In the lab, LaAlO3 (R-3c) shows a band gap of 5.6 eV (perovskite). Within DFT-HSE06, rhombohedral perovskite lanthanum aluminium oxide is found to have a calculated largest gap near EF of 5.332 eV and a calculated ε(lowest unoccupied) − ε(highest occupied) of 5.332 eV.
Within BEEF-vdW, Cd(Ti) in tetragonal strontium titanium trioxide (I4/mcm, tetragonal) (1 in 8) (remark: doubtful) is found to have a ΔE_sub of 9.83 eV.
Within r²SCAN+D3(BJ)-ATM, a sheet of In2Te5 (C2/m) (4 layers) is found to have an energy of cleavage of 0.28 J/m².
Within HSE06+D3(BJ), a freestanding sheet of VSn3SSe7 (Cm, monoclinic) (2 layers) is found to have a largest on-site spin moment of 1.429 μ_B.
Co(Mn) in SrMnF5 (C2/c, monoclinic) (1 in 4) was studied in DFT (LDA) (remark: not the ground state; doubtful: the moment doesn't fit the electron count, so bands are partly filled on this k-mesh), where its calculated largest gap near EF equals 0.421 eV and its calculated ε(lowest unoccupied) − ε(highest occupied) equals 0.000 eV.
The (010) surface of Cs2WO2F4 (C2/m) (6.1 Å film) was studied in DFT-PBEsol, where its calculated bandgap energy equals 2.71 eV.
Within DFT-r2SCAN, the (100) surface of Co3PdNi3 (I4mm) (3.8 Å film) is found to have a γ_surf of 2.29 J/m².
Na3AsS4 (sodium tetrathioarsenate) (Pmn21, orthorhombic) was studied in PET-OMAD-S (machine-learned potential), where its V/N equals 27.0 Å³ per atom.
Neutral V(Hf) in HfMnIr2 (Pmmm, orthorhombic) (32-atom cell) was studied in DFT-r2SCAN, where its N(E) within ~0.4 eV of EF equals 0.453 states/eV per atom, its total spin moment per cell equals 0.000 μ_B and its largest on-site spin moment equals 3.983 μ_B.
Within DFT-PBEsol, Hf3Pb (Pm-3m, cubic) is found to have a Voigt-Reuss-Hill Poisson ratio ν_VRH of 0.330, a polycrystalline longitudinal sound velocity of 3.461 km/s, a speed of sound (shear waves, polycrystal) of 1.745 km/s and a θD from elastic constants of 209.4 K.
A sheet of W2Mo3S2Se8 (Cm) (1 layer) was studied in HSE06+D3(BJ), where its electron effective mass equals 0.41 m₀.
Within DFT-r2SCAN, a (010)-oriented surface of ZrTe2 (zirconium(IV) telluride) (C2/m, monoclinic) (3.9 Å film) is found to have a calculated bandgap energy of 0.65 eV.
Within DFT-PBEsol, neutral V(Br) (10-fold site) in RaSrBr4 (R-3m, rhombohedral) (24-atom cell, from the pure elements) is found to have a ΔEf of 4.05 eV.
Within DFT-HSE06, the (010) surface of In3GaPSb3 (Cm) (11.1 Å film) is found to have an ionization potential of 5.04 eV.
Within DFT-HSE06, Cd2Pt2SiGe (Pmc21, orthorhombic) (remark: doubtful: it includes the strain energy of another functional's geometry) is found to have an enthalpy of formation of -0.42 eV/atom.
the (110) Cs2KInCl6 surface (Fm-3m, cubic) (11.5 Å film) was studied in DFT-HSE06, where its γ_surf equals 0.17 J/m².
Neutral Zn(Al) in Sc3Zn9Al2 (C2/m, monoclinic) (28-atom cell) was studied in DFT-r2SCAN, where its N(E) within ~0.4 eV of EF equals 0.421 states/eV per atom.
Within MVS, a sheet of HfZrSe2Te2 (Pm) (1 layer) is found to have an ionization potential of 5.33 eV.
the (100) BaAg2Al2 surface (P4/nmm, tetragonal) (9.2 Å film) was studied in SOGGA (remark: doubtful: it includes the strain energy of another functional's geometry), where its γ_surf equals 0.88 J/m².
CoPdNi3 (R3m, rhombohedral) was studied in MACE-MPA-0 (machine-learned potential), where its modulus of rigidity (Hill average) equals 90.66 GPa, its E_VRH equals 236.2 GPa, its elastic constant C11 equals 341.3 GPa, its elastic constant C12 equals 149.4 GPa, its elastic constant C13 equals 114.3 GPa and its elastic constant C33 equals 355.1 GPa.
Within HISS, a (0001) film of Rh2Ni3 (about 10 Å thick ({111} on the underlying cubic axes)) is found to have a work function φ of 4.29 eV.
Within rVV10, a freestanding sheet of Mo2SSe2Te (Cm, monoclinic) (3 layers) (remark: doubtful) is found to have an ionization potential of 4.47 eV.
PdRh3Ni4As2P2 (I4mm, tetragonal) was studied in DFT-r2SCAN, where its calculated bandgap energy equals 0.00 eV.
TaPbS2 (Cmcm, orthorhombic) was studied in MACE-MPA-0 (machine-learned potential), where its V/N equals 22.3 Å³ per atom.
A (110) slab of Hf3SiN (about 10 Å thick (on the ordered crystal's own axes), with Zr for the outermost Hf) was studied in vdW-DF2, where its N(E) within ~0.2 eV of EF equals 0.821 states/eV per atom.
Within DFT-HSE06, the (010) Sc3GaAlN5 surface (Imm2, orthorhombic) (6.6 Å film) is found to have a calculated bandgap energy of 2.01 eV.
Within r²SCAN-L, the (001) ZrMoGe surface (Pnma, orthorhombic) (16.6 Å film) (remark: doubtful: it includes the strain energy of another functional's geometry) is found to have a γ_surf of 2.10 J/m².
Within DFT-r2SCAN, Si substituting for B in Ba2AgB2O6 (C2/m) (1 in 6) is found to have a ΔE_sub of -0.19 eV.
Within r²SCAN+D3(BJ), Te(I) in a sheet of RhClI2 (1 in 16) is found to have a total spin moment per cell of 1 μ_B and a largest on-site spin moment of 0.398 μ_B.
Within DFT-PBEsol, a neutral As vacancy in Tl3AsSe3 (R3m) (28-atom cell) (remark: doubtful) is found to have a total spin moment per cell of 0.303 μ_B and a largest on-site spin moment of 0.039 μ_B.
Ag(W) in β-tungsten diphosphide (12.5% Ag) was studied in HSE12s, where its N(E) within ~0.4 eV of EF equals 0.177 states/eV per atom.
Ta5MoPt10 (Immm) was studied in DFT-r2SCAN, where its average distance between Ta and its 12 nearest neighbours equals 2.817 Å.